First-principles data

Compound, Space group, Functional, Cell volume per atom [Å³/atom]
CuPd₂Pt, Cmmm, MS-PBEl, 14.0